amorphous In-Ga-Zn-O (In:Ga:Zn = 1:1:2), O vacancy holding one H (charge 0; as H on metal; the missing O was bonded to 1 In, 1 Ga and 2 Zn; nearest metals In at 1.6 Å, Zn at 2.3 Å, Zn at 2.4 Å, Ga at 2.4 Å and Ga at 3.5 Å) by HSE06 hybrid DFT (remark: not checked against measurements; a learned potential made the glass) → energy relative to the average of the two neighboring charge states (positive if this form is never stable) 0.91 eV
amorphous In-Ga-Zn-O (In:Ga:Zn = 1:2:1), O vacancy with one H 3.8 Å away (charge 0; as H on metal; the missing O was bonded to 1 In and 2 Ga; the metals nearest to the vacant site are In at 1.5 Å, Ga at 1.8 Å, Zn at 2.3 Å, Ga at 2.8 Å and Zn at 3.7 Å) by HSE06 hybrid DFT (remark: not checked against measurements; a learned potential made the glass) → energy relative to the average of the two neighboring charge states (positive if this form is never stable) 1.96 eV
non-crystalline In-Zn oxide of metal composition In:Zn = 1:2, O vacancy holding one H (charge 0; as H on metal; the missing O was bonded to 1 In and 3 Zn; nearest metals Zn at 2.0 Å, Zn at 2.3 Å, Zn at 2.3 Å, In at 2.4 Å and Zn at 2.7 Å) by HSE06 hybrid DFT (remark: not checked against measurements; a learned potential made the glass; it may ionize in a larger cell) → energy relative to the average of the two neighboring charge states (positive if this form is never stable) 0.35 eV
amorphous InGaZnO4 cooled from the melt at 3 K/ps, interstitial H (charge 0; as H on metal; nearest metals Zn at 1.8 Å, Zn at 1.9 Å, In at 2.5 Å, Ga at 2.8 Å and Zn at 3.4 Å) by HSE06 hybrid DFT (remark: not checked against measurements; a learned potential made the glass; the structure isn't a minimum in HSE06) → formation energy of this charge state above the mean of its two neighbours, positive if never stable, hydride only at -1 2.31 eV
amorphous Ga2O3, O vacancy (charge +1; the missing O was bonded to 3 Ga; nearest metals Ga at 1.7 Å, Ga at 2.1 Å, Ga at 2.4 Å, Ga at 2.6 Å and Ga at 3.3 Å) by HSE06 hybrid DFT (remark: not checked against measurements; a learned potential made the glass) → energy relative to the average of the two neighboring charge states (positive if this form is never stable) 0.53 eV
amorphous In-Ga-Zn-O (In:Ga:Zn = 2:3:1), O vacancy (charge +1; the missing O was bonded to 1 In, 1 Ga and 1 Zn; nearest metals In at 1.9 Å, Zn at 2.3 Å, Ga at 2.6 Å, In at 3.0 Å and In at 3.2 Å) by HSE06 hybrid DFT (remark: not checked against measurements; a learned potential made the glass) → energy relative to the average of the two neighboring charge states (positive if this form is never stable) 0.96 eV
amorphous In-Ga-Zn-O (In:Ga:Zn = 1:3:6), interstitial H (charge 0; as H on metal; nearest metals Zn at 1.7 Å, In at 2.3 Å, Zn at 2.5 Å, Ga at 2.6 Å and Ga at 3.2 Å) by HSE06 hybrid DFT (remark: not checked against measurements; a learned potential made the glass; the structure isn't a minimum in HSE06) → formation energy of this charge state above the mean of its two neighbours, positive if never stable, hydride only at -1 2.09 eV